Computed values

- amorphous In-Zn-O with In:Zn = 5:1, O atom (bonded to 3 In and 1 Zn at 2.07 to 2.26 Å), no defects, quench #1: r2SCAN (remark: such values missed their lab check; a learned potential made the glass) C_Q (e²qQ/h) of ¹⁷O 2.86 MHz, asymmetry ηQ of the quadrupole coupling tensor 0.32
- wurtzite gallium nitride (space group #186), Pt dopant on a Ga site (Pt_Ga), net spin moment: 2 μB for charge +1, 3 μB for charge 0: r2SCAN (remark: such values missed their lab check) emission linewidth at 0 K for electron capture by the +1 charge state 0.37 eV
- zirconium nitride (space group #225), randomly distributed substitutional Cl on N sites, 12% of N sites, equivalent to 5.8 per 100 total lattice sites, no thermal vibrations, isotropic average: r²SCAN + Kubo-Greenwood on PBEsol geometries (remark: not checked against measurements) residual resistivity ρ0 36.1 μΩ cm, residual resistivity per unit defect concentration 6.3 μΩ cm per % of sites
- 5-layer stack of GaS in AbbA CaaC AbbA CaaC AbbA stacking, atomic planes listed from the bottom, A/B/C for anions and a/b/c for cations: optB86b-vdW (remark: not checked against measurements) valence band edge referenced to the upper vacuum level -5.853 eV, CBM vs. vacuum (top surface) -4.104 eV
- gaseous CoF2(NH2)⁺, sextet, cation of: amidodifluorocobalt: r²SCAN-D4//ωB97X-D3(BJ) (remark: the quartet is spin-contaminated, so the true gap may differ much; a ground state's spin is unsure) ΔE_elec (quartet − sextet) 0.16 eV
- pristine W(110), reaction Hf(MeCp)2Me2 → HfC13H15* + H* + H* + CH3* (in which further bonds part too; Hf(MeCp)2Me2 = dimethylbis(methylcyclopentadienyl)hafnium), simulation cell cross-section 1.13 nm²: r²SCAN+rVV10 (remark: crowded by its periodic images; other bonds change too) dTS(C–H) of the bond cleaved in the reaction 1.50 Å, minimum possible magnitude of the transition state's imaginary frequency 1002 cm^-1, zero-point vibrational energy (ZPVE) correction to the transition-state energy vs separated reactants -0.38 eV
- bare Cu(111), reaction [C4H9S]* + Ru(EtCp)2 → EtCp* + [C4H9S]Ru(EtCp) (Ru(EtCp)2 = bis(ethylcyclopentadienyl)ruthenium) at a full inhibitor layer of butanethiol (bound by BuSH → C4H9S* + ½ H2; 6.1 per nm²), 1.48 nm² cell, gas at 10 Pa: transition-state theory on rev-vdW-DF2//r²SCAN+rVV10 (remark: not checked against measurements; a surface atom is drawn up, over an unknown barrier; an inhibitor lifts off the surface, over an unknown barrier; from a constrained structure, not a true saddle; includes a rearrangement of the surface; the final products' energy is unknown; the top may be a constrained point on the way into the layer; with estimated vibrations) log10 of the net rate per site in s⁻¹ at 150 °C, ignoring competing reactions -42.6, log10 of the net rate per site in s⁻¹ at 250 °C, ignoring competing reactions -34.6, log10 of the net rate per site in s⁻¹ at 350 °C, ignoring competing reactions -29.1
- uncovered, distorted (100) face of TaN in its cubic phase, intact adsorbed AlCl3, surface coverage 0.65 nm⁻²: r²SCAN on r²SCAN+rVV10 geometries (remark: the thin slab distorts; the surface is metastable, as it has a lower form) work function Φ of the adsorbate/substrate system 3.78 eV
- the aqueous equilibrium C2H4O2 ⇌ C2H3O2⁻ + H⁺, ligand, in any protonation state: acetate: ωB97M-V/SMD//B3LYP-D4 with 12 explicit outer waters (remark: the method's mean absolute error on like measurements is 1.1 log units) negative base-10 logarithm of the acid dissociation constant at 25 °C 3.6, standard Gibbs free energy of reaction at 25 °C 20.8 kJ/mol
- nitrogen-on-oxygen substitutional defect in InGaZnO4 (amorphous, 270 K/ps cooling), O site originally coordinated by Ga (1.82 Å) and two In (2.14 and 2.32 Å): HSE06 (remark: a learned potential made the glass; not checked against measurements, and a related check on crystals missed; one site in one model) (+/-) defect level above the top of the valence band 1.86 eV
- Al3Zr (space group Pm-3m), interstitial Zr: r²SCAN + dilute-defect thermodynamics (remark: not checked against measurements) E_f,eff (low T, stoichiometric composition) 3.56 eV
- aqueous-phase scission of the tantalum–oxygen bond in TaO(OH)2-OTaO(OH)2 (a molecular model for Ta2O5) by H2SO4, microsolvated by 3 additional H2O, c(preassociated etchant) = 1 mol/L, entering ligand first adds to the metal center: r²SCAN-D4/SMD//B3LYP-D4 (remark: this method missed its lab check; the change with temperature is unreliable; the metal has fewer neighbors than in many solids, so may react far more easily than its film; the metal may hold too few waters; ωB97M-V's barriers on metals are below measured ones; forms with a further bridge, which can be much lower, were left out) log₁₀(k_TST/s⁻¹) per bond (80 °C, [preassociated etchant] = 1 M) 4.6, log₁₀(k_TST/s⁻¹) per bond (160 °C, [preassociated etchant] = 1 M) 6.1